Simulation summary

rev-vdW-DF2 on r²SCAN+rVV10 geometries predicts that one He atom in amorphous In2O3 (remark: not checked against measurements; a learned potential made the glass; in some cells a lower path may be missing) has an overall permeation barrier along the optimal minimum-energy path (MEP) through the glass, referenced to the isolated gas species (5-cell median) of 1.91 eV and a median diffusion activation energy ED (5 cells, maximum along the most favourable pathway through the glass, measured from the most stable site) of 1.40 eV.
r²SCAN on r²SCAN+rVV10 geometries predicts that one H2O molecule in amorphous Na2Si2O5 (remark: not checked against measurements; a learned potential made the glass; for the intact gas, which may also react with the glass; in some cells one of the path's saddles is unconfirmed, so the barrier may be too low, or a lower path may be missing) has an overall permeation barrier along the optimal minimum-energy path (MEP) through the glass, referenced to the isolated gas species (5-cell median) of 0.34 eV and a median diffusion activation energy ED (5 cells, maximum along the most favourable pathway through the glass, measured from the most stable site) of 1.38 eV.
rev-vdW-DF2 on r²SCAN+rVV10 geometries gives one Xe atom in amorphous SiBCN with 8% H (modelled as Si28B24N54C8H10) (remark: not checked against measurements; the glass is a bond-switching model; in some cells what the saddle joins is unconfirmed, or a structure isn't fully relaxed, or the barrier is only a lower bound for its path, or one of the path's saddles is unconfirmed, so the barrier may be too low) an overall permeation barrier along the optimal minimum-energy path (MEP) through the glass, referenced to the isolated gas species (5-cell median) of 3.34 eV.
r²SCAN on r²SCAN+rVV10 geometries predicts that one CO2 molecule in BSG (Si30B8O72, B:Si = 4:15) (at one cell's bottleneck, in a ring of 8 Si, 2 B and 10 O atoms, centred 1.78 Å from the nearest atom of the undisturbed glass, closest contact C to O 2.39 Å) (remark: not checked against measurements; the glass is a bond-switching model) has a permeation energy barrier ΔE_perm (top of the easiest pathway through the glass, with the free gas as zero) of 1.28 eV.
r²SCAN+rVV10 gives one Kr atom in amorphous Ga2O3 (at one cell's bottleneck, in a ring of 5 Ga and 5 O atoms, centred 1.58 Å from the nearest atom of the undisturbed glass, closest contact Kr to Ga 2.58 Å) (remark: not checked against measurements; a learned potential made the glass; bonds of the glass change; a lower path may be missing) a permeation energy barrier ΔE_perm (top of the easiest pathway through the glass, with the free gas as zero) of 4.50 eV, a percolation barrier for diffusion through the glass, measured from the deepest site of 2.91 eV and a ZPE-corrected minus uncorrected permeation barrier of 0.02 eV.
rev-vdW-DF2 on r²SCAN+rVV10 geometries predicts that one CO2 molecule in As2Se3 in non-crystalline form (remark: not checked against measurements; a learned potential made the glass; in some cells a lower path may be missing, or the top is approximate, as no saddle converged) has an overall permeation barrier along the optimal minimum-energy path (MEP) through the glass, referenced to the isolated gas species (5-cell median) of 0.78 eV and a median diffusion activation energy ED (5 cells, maximum along the most favourable pathway through the glass, measured from the most stable site) of 0.95 eV.
PBE0-D3(BJ) on r²SCAN+rVV10 geometries gives one He atom in Ta3N5 in non-crystalline form (remark: not checked against measurements; a learned potential made the glass) an overall permeation barrier along the optimal minimum-energy path (MEP) through the glass, referenced to the isolated gas species (5-cell median) of 1.71 eV.
PBE0-D3(BJ) on r²SCAN+rVV10 geometries predicts that one H2 molecule in La2Si2O7 in non-crystalline form (at one cell's bottleneck, in a ring of 2 La, 3 Si and 5 O atoms, centred 1.76 Å from the nearest atom of the undisturbed glass, closest contact H to O 1.96 Å) (remark: not checked against measurements; a learned potential made the glass; a structure isn't fully relaxed; the top is approximate, as no saddle converged) has a permeation energy barrier ΔE_perm (top of the easiest pathway through the glass, with the free gas as zero) of 0.88 eV and a percolation barrier for diffusion through the glass, measured from the deepest site of 0.87 eV.
PBE0-D3(BJ) on r²SCAN+rVV10 geometries gives one Ar atom in silicon-rich hydrogenated amorphous silicon nitride (SiN:H) with 13% H (modelled as Si52N56H16) (at one cell's bottleneck, in a ring of 6 Si and 5 N atoms, centred 0.92 Å from the nearest atom of the undisturbed glass, closest contact Ar to N 2.52 Å) (remark: not checked against measurements; the glass is a bond-switching model; bonds of the glass change) a permeation energy barrier ΔE_perm (top of the easiest pathway through the glass, with the free gas as zero) of 5.53 eV and a percolation barrier for diffusion through the glass, measured from the deepest site of 5.42 eV.
r²SCAN on r²SCAN+rVV10 geometries gives one Ar atom in WO3 in non-crystalline form (remark: not checked against measurements; a learned potential made the glass; its cells are open ones, with large voids; in some cells one of the path's saddles is unconfirmed, so the barrier may be too low, or a lower path may be missing, or the top is approximate, as no saddle converged) an overall permeation barrier along the optimal minimum-energy path (MEP) through the glass, referenced to the isolated gas species (3-cell median) of 0.04 eV.
PBE0-D3(BJ) on r²SCAN+rVV10 geometries predicts that one Kr atom in GeSe2 in non-crystalline form (one amorphous cell, at the diffusion path's bottleneck, nearest atom 2.55 Å from its center in the gas-free matrix, minimum penetrant–matrix distance Kr–Se 3.06 Å) (remark: not checked against measurements; a learned potential made the glass) has a permeation energy barrier ΔE_perm (top of the easiest pathway through the glass, with the free gas as zero) of 0.83 eV and a percolation barrier for diffusion through the glass, measured from the deepest site of 1.13 eV.
PBE0-D3(BJ) on r²SCAN+rVV10 geometries gives one Xe atom in amorphous TiSi2O6 (at one cell's bottleneck, in a ring of 2 Ti, 4 Si and 6 O atoms, centred 1.86 Å from the nearest atom of the undisturbed glass, closest contact Xe to O 2.79 Å) (remark: not checked against measurements; a learned potential made the glass) a permeation energy barrier ΔE_perm (top of the easiest pathway through the glass, with the free gas as zero) of 3.20 eV and a percolation barrier for diffusion through the glass, measured from the deepest site of 3.44 eV.
rev-vdW-DF2 on r²SCAN+rVV10 geometries predicts that one CH4 molecule in amorphous GeS2 (remark: not checked against measurements; a learned potential made the glass; in some cells the top is approximate, as no saddle converged, or what the saddle joins is unconfirmed, or the barrier is only a lower bound for its path, or one of the path's saddles is unconfirmed, so the barrier may be too low) has an overall permeation barrier along the optimal minimum-energy path (MEP) through the glass, referenced to the isolated gas species (5-cell median) of 0.61 eV and a median diffusion activation energy ED (5 cells, maximum along the most favourable pathway through the glass, measured from the most stable site) of 0.87 eV.
PBE0-D3(BJ) on r²SCAN+rVV10 geometries gives one Kr atom in amorphous Ta2O5 (at one cell's bottleneck, in a ring of 8 Ta and 8 O atoms, centred 1.63 Å from the nearest atom of the undisturbed glass, closest contact Kr to O 2.58 Å) (remark: not checked against measurements; a learned potential made the glass; bonds of the glass change) a permeation energy barrier ΔE_perm (top of the easiest pathway through the glass, with the free gas as zero) of 3.64 eV and a percolation barrier for diffusion through the glass, measured from the deepest site of 3.07 eV.
r²SCAN on r²SCAN+rVV10 geometries gives one NO molecule in amorphous SiO2 of low density (at one cell's bottleneck, in a ring of 9 Si and 9 O atoms, centred 2.59 Å from the nearest atom of the undisturbed glass, closest contact O to O 2.72 Å) (remark: not checked against measurements; the glass is a bond-switching model; the search can miss sites where the gas takes an electron or reacts) a permeation energy barrier ΔE_perm (top of the easiest pathway through the glass, with the free gas as zero) of 0.06 eV and a percolation barrier for diffusion through the glass, measured from the deepest site of 0.17 eV.